We ran DFT (r2SCAN) on the Zn-decorated Σ9 (114)[11̄0] symmetric tilt grain boundary in bcc W (boundary loaded with 1.17 solute atoms per nm²) (remark: this method missed its lab check) and found that its segregation energy from its most stable site in bulk W (negative if bound) (most stable site) is -0.97 eV.